When P on Si's site next to Y on Zr's site in ZrSiO4 (I41/amd) (charge +1, spin 1/2, about Cs symmetry, nucleus: P with 4 O at 1.53 to 1.54 Å, part of the defect, 5.29 Å from the atom with the most spin) is calculated with PBEsol on HSE06 geometries (remark: the isotropic part lacks core polarization; in a test radical the isotropic part was over 25% off the all-electron value), the isotropic ³¹P hyperfine coupling a is -0.23 MHz and the axial ³¹P hyperfine coupling b (A∥ = a + 2b) is 0.09 MHz.